Calculated properties

With LAK on r2SCAN geometries, we obtain for an O atom (neighbours Ga at 1.85 Å (which has 4 O), Zn at 2.07 Å (5 O), In at 2.12 Å (4 O); 3.01 Å from the defect) at an O vacancy (charge 0; the missing O was bonded to 3 In and 1 Ga; nearest metals Ga at 1.7 Å, In at 1.9 Å, In at 2.4 Å, In at 2.9 Å and In at 3.5 Å) in amorphous InGaZnO_x (In/Ga/Zn molar ratio 10/1/1) (remark: such values missed their lab check; a learned potential made the glass) a ¹⁷O NMR quadrupolar coupling parameter C_Q of -3.73 MHz and a quadrupolar asymmetry of 0.85.